DFT results

crystal & space group & case & functional & remark & result \\
\hline
LaHg2 & P6/mmm & (11-20) surface, 12.5 Å film & PBEsol & - & DOS near E_F (about ±0.2 eV) 0.866 states/eV per atom \\
KBiSTe(112̄0) & R3m & thickness t = 8.6 Å & PBEsol & - & theoretical E_gap 1.57 eV \\
V₅Se₄ & I4/m & Rh(V) (12-fold site), 1 in every 15 substituted & PBEsol & doubtful: it relaxed to a cell whose proportions differ from the given one's by over 8% & DOS near E_F (about ±0.4 eV) 0.783 states/eV per atom \\
PuIn₃ & Pm3̄m & neutral v(In), supercell of 32 atoms & BEEF-vdW & - & DOS near E_F (about ±0.4 eV) 1.605 states/eV per atom; net spin magnetic moment per cell 0.000 μ_B; maximum local spin moment 5.528 μ_B \\
Ca₂Ni₂Ge & - & (100) thin film, thickness: approx. 9 Å, indexing: ordered cell, substitution: Ba for outermost Ca & HSE03 & - & theoretical E_gap 0.00 eV \\
PtAu₅Ag₄ & P4/mmm & Ni(Ag) (site 1 of 2), 1 in every 16 substituted & PBEsol & - & DOS near E_F (about ±0.4 eV) 0.414 states/eV per atom \\
TiPtNi₃Al₅ & P1 & - & vdW-DF-cx & - & DOS near E_F (about ±0.4 eV) 0.485 states/eV per atom \\
Na₂ZnPH(010) & P2₁/m & thickness t = 9.9 Å & vdW-DF3-opt1 & - & ionization potential (IP) 4.17 eV \\
Y₂NiSi₂(001) & C2/m & thickness t = 8.8 Å & HSE06 & - & theoretical E_gap 0.00 eV \\
SiGe & Cm & (010) surface, 7.9 Å film, hydrogen-capped & PBEsol & - & ionization potential (IP) 4.56 eV \\
zircon-type GdCrO₄(110) & - & thickness t = 10.1 Å & HSE06 & doubtful & theoretical E_gap 0.37 eV \\
MnWO₄ & P1̄ & Cu(Mn), 1 in every 6 substituted & r2SCAN & - & DOS near E_F (about ±0.4 eV) 0.157 states/eV per atom; spin polarization near the Fermi level -36.47 %; net spin magnetic moment per cell 6.684 μ_B; maximum local spin moment 4.291 μ_B \\